Q: What does RPBE give for a single Nb adatom on the Al(111) surface (remark: the same calculation in r2SCAN+rVV10 missed its lab check on metal adatoms; functionals disagree on its spin)?
A: The adsorption energy from the free atom (negative if bound) is -3.599 eV.